Within transition-state theory on ωB97M-V//r2SCAN+rVV10, the reaction O-[C8H11O2Si]* + MoO2Cl2 → O-MoOCl2(O[C8H11O2Si])* at a full inhibitor layer of trimethoxy(phenyl)silane (bound by SiPh(OMe)3 + H* → SiC8H11O2* + CH4O; 2.1 per nm²) on a-SiO<sub>2</sub> with an OH site density of 4.1 sites/nm² (lateral cell area 1.45 nm², under 10 Pa of gas) (remark: not checked against measurements; one patch of a glass that a learned potential made; the slab has a lower form; with estimated vibrations) is found to have a log10 of the surface reaction rate constant relative to the adsorbed state, k in s⁻¹, T = 400 °C of 1.0.
The reaction TiCl4 → TiCl3* + Cl* at a full inhibitor layer of acetylacetone (enol) (bound by Hacac → C5H7O2* + ½ H2; 2.5 per nm²) on bare Ru(0001) surface (lateral cell area 1.57 nm², under 10 Pa of gas) was studied in transition-state theory on optB88-vdW//r2SCAN+rVV10 (remark: not checked against measurements; from a constrained structure, not a true saddle; other bonds change too; the inhibitors move aside, over an unknown barrier; the top may be a constrained point on the way into the layer; with estimated vibrations), where its log10 of the surface reaction rate constant relative to the adsorbed state, k in s⁻¹, T = 250 °C equals 8.6.
The reaction O-H* + MoCl5 → O-MoCl4* + HCl at a full inhibitor layer of methanethiol (bound by MeSH + OH* → CH3S* + H2O; 4.5 per nm²) on a-Al<sub>2</sub>O<sub>3</sub> with an OH site density of 7.2 sites/nm² (lateral cell area 1.11 nm², under 10 Pa of gas) was studied in transition-state theory on HSE06-D3(BJ)//r2SCAN+rVV10 (remark: not checked against measurements; one patch of a glass that a learned potential made; the slab has a lower form; with estimated vibrations), where its log10 of the surface reaction rate constant relative to the adsorbed state, k in s⁻¹, T = 400 °C equals -3.3.
Within transition-state theory on rev-vdW-DF2//r2SCAN+rVV10, the reaction HfCp(NMe2)3 → Hf(C5H5)(NMe2)2* + NMe2* (HfCp(NMe2)3 = (cyclopentadienyl)tris(dimethylamido)hafnium) at a full inhibitor layer of acetic acid (bound by AcOH → C2H3O2* + ½ H2; 7.4 per nm²), less one molecule per cell, on bare W(110) surface (lateral cell area 1.48 nm², under 10 Pa of gas) (remark: not checked against measurements; from a constrained structure, not a true saddle; the inhibitors move aside, over an unknown barrier; with estimated vibrations) is found to have a log10 of the surface reaction rate constant relative to the adsorbed state, k in s⁻¹, T = 250 °C of -42.0.
Within transition-state theory on rev-vdW-DF2//r2SCAN+rVV10, the reaction Ru(dmbd)(CO)2* + H2 → RuH(CO)2(dmbd·H)* on β-Si3N4(0001) with 6.0 OH and 6.0 NH per nm², carrying the product of Ru(dmbd)(CO)3 → Ru(dmbd)(CO)2* + CO (lateral cell area 1.50 nm², under 10 Pa of gas) (remark: not checked against measurements; a lower path may exist; the saddle may be that of another motion; the slab has a lower form) is found to have a log10 of the surface reaction rate constant relative to the adsorbed state, k in s⁻¹, T = 250 °C of 6.3.
The reaction Ru(tmm)(CO)3 → Ru(tmm)(CO)2* + CO (Ru(tmm)(CO)3 = tricarbonyl(trimethylenemethane)ruthenium) at a full inhibitor layer of butylphosphonic acid (bound by BuPO3H2 + OH* → PC4H10O3* + H2O; 3.3 per nm²), less one molecule per cell, on a-HfO<sub>2</sub> with an OH site density of 6.7 sites/nm² (lateral cell area 1.19 nm², under 10 Pa of gas) was studied in transition-state theory on optB88-vdW//r2SCAN+rVV10 (remark: not checked against measurements; an unconfirmed saddle; one patch of a glass that a learned potential made; with estimated vibrations), where its log10 of the surface reaction rate constant relative to the adsorbed state, k in s⁻¹, T = 250 °C equals -7.4.